monoclinic BaZrSb6 [C2/m] (-1.2% (001) biaxial strain) was studied in PBE, where its electronic DOS in a window of about ±0.2 eV centered on the Fermi energy equals 0.324 states/eV per atom, its energy relative to the unstrained structure equals 1.464 meV atom⁻¹ and its mean in-plane normal stress in the tension-positive convention equals -0.550 GPa.
hexagonal tantalum monocarbide [P6_3/mmc] was studied in r2SCAN, where its electronic DOS in a window of about ±0.2 eV centered on the Fermi energy equals 0.426 states/eV per atom.
tetragonal InAl2NSb2 [I-4m2] was studied in PBEsol, where its electronic DOS in a window of about ±0.2 eV centered on the Fermi energy equals 0.368 states/eV per atom.
orthorhombic PdNiSi2 [Pmn2_1] was studied in LDA, where its electronic DOS in a window of about ±0.2 eV centered on the Fermi energy equals 0.291 states/eV per atom.